We ran r²SCAN on the (0001) surface plane of K<sub>2</sub>B<sub>3</sub>C<sub>13</sub> (space group P6/mmm) and found that its surface energy σ is 0.40 J/m^2.
When the (100) surface plane of As<sub>2</sub>Se<sub>2</sub>S (space group Pnma) is calculated with r2SCAN+D4, the surface energy σ is 0.16 J/m^2.
We ran r²SCAN on the (331) surface plane of MgCu2-type Zn<sub>2</sub>Zr and found that its surface energy σ is 1.82 J/m^2.
We ran r²SCAN on the (011) surface of TaMo7N12 (space group Cm) and found that its surface energy σ is 2.04 J/m^2.
When the (11-20) surface plane of WNb<sub>2</sub>C<sub>3</sub> (space group P-62m) is calculated with r²SCAN, the surface energy σ is 2.73 J/m^2.
When the (11-22) surface plane of TiSc<sub>4</sub>Ge<sub>3</sub> (space group P-31m) is calculated with r²SCAN, the surface energy σ is 1.51 J/m^2.
When the (111) surface of Zr3Ni (space group Pnma) (no spin) is calculated with r²SCAN, the surface energy σ is 1.87 J/m^2.
When the (110) surface of Rb2GdScO4 (space group P2/m) is calculated with r2SCAN+rVV10, the surface energy σ is 0.83 J/m^2.
When the (210) surface of pyrochlore Lu2Ti2O7 (space group Fd-3m) is calculated with r²SCAN, the surface energy σ is 1.64 J/m^2.
We ran r²SCAN on the (02-21) surface plane of Ag<sub>14</sub>Pd<sub>3</sub>Ca<sub>2</sub> (space group R-3m) and found that its surface energy σ is 1.01 J/m^2.
We ran r²SCAN on the (311) surface plane of Na<sub>6</sub>Sn<sub>2</sub>B<sub>4</sub>O<sub>16</sub>S (space group Fd-3) (remark: perhaps lowered by a distortion) and found that its surface energy σ is 1.07 J/m^2.
When the (11-2) surface plane of ZrAlF<sub>7</sub> (space group P2<sub>1</sub>/c) is calculated with r²SCAN, the surface energy σ is 0.66 J/m^2.
We ran r2SCAN+rVV10 on the (10-14) surface plane of TiPtS<sub>4</sub> (space group P-3m1) and found that its surface energy σ is 0.76 J/m^2.
When the (110) surface of LaNi4Ru (space group Cmmm) is calculated with r²SCAN, the surface energy σ is 1.77 J/m^2.
We ran r2SCAN+rVV10 on the (100) surface plane of copper indium telluride (space group P2<sub>1</sub>2<sub>1</sub>2<sub>1</sub>) and found that its surface energy σ is 0.33 J/m^2.
We ran r2SCAN+rVV10 on the (010) surface of As2S9 (space group C2221) and found that its surface energy σ is 0.12 J/m^2.
We ran r²SCAN on the (001) surface plane of Mo<sub>3</sub>Ta<sub>2</sub>Mg<sub>2</sub>Si<sub>2</sub>N<sub>10</sub> (space group C2/m) and found that its surface energy σ is 0.06 J/m^2.
We ran r²SCAN on the (11-20) surface plane of Cu<sub>11</sub>S<sub>9</sub> (space group R3m) (remark: perhaps lowered by a distortion) and found that its surface energy σ is 0.42 J/m^2.
When the (211) surface of Ba3SrAg8Si4S16 (space group P-42m) is calculated with r2SCAN+rVV10 (remark: perhaps lowered by a distortion), the surface energy σ is 0.72 J/m^2.
When the (110) surface plane of SnAlAgSe<sub>4</sub> (space group I-4) is calculated with r²SCAN, the surface energy σ is 0.56 J/m^2.
When the (010) surface plane of monazite-type lanthanum arsenate (space group P2<sub>1</sub>/c) is calculated with r²SCAN, the surface energy σ is 0.63 J/m^2.
When the (0001) surface of Sc5Ta6N12 (space group R-3m) is calculated with PBEsol, the surface energy σ is 1.28 J/m^2.
When the (110) surface of HgB4O7 (space group Pmn21) is calculated with r²SCAN, the surface energy σ is 0.85 J/m^2.
When the (0001) surface plane of Pt<sub>2</sub>AgSe<sub>3</sub> (space group P-3m1) is calculated with r2SCAN+rVV10, the surface energy σ is 0.43 J/m^2.